hydroxylated m-HfO2(-111) with 2.3 terminal OH, 2.3 bridging OH and 2.3 H2O per nm², surface O atom (bonded to H and Hf, and to Mg of the adsorbate; 0.2 Å below the adsorbate-free surface's top heavy atom) beside the adsorbed product of the step O-H* + MgCp2 → O-Mg(C5H5)* + CpH, surface concentration Γ = 0.76 nm⁻²; PBEsol ΔSCF on r2SCAN+rVV10 geometries (remark: its lab check passed, but had no case like this; the product may have lower forms); O 1s binding energy (referenced to the vacuum level of the adsorbate-free surface, calibrated to one measured line): 536.26 eV; O 1s binding energy shift relative to the substrate peak: 1.37 eV
α-cristobalite SiO2(101) surface with 4.9 single silanol groups/nm², reaction B-O-H* + Sn(NMe2)4 → B-O-Sn(NMe2)3* + HNMe2 (next cycle's ligand exchange; following O-H* + BCl3 → O-BCl2* + HCl and then O-BCl2* + H2O → O-BCl(OH)* + HCl and then O-BCl(OH)* + H2O → O-B(OH)2* + HCl; the grafted B is bonded to one O of the surface), calculated in a cell of 1.63 square nanometers; r2SCAN+rVV10 (remark: this method missed its lab check on barriers; a lower path may exist); intrinsic activation energy (adsorbed state to transition state): 0.38 eV; transition state energy E_TS referenced to the non-interacting reactants: -1.17 eV; reverse activation barrier E_a,r with respect to the adsorbed products: 1.11 eV; overall E_a (max. rise from any state to a later state, incl. desorption): 1.59 eV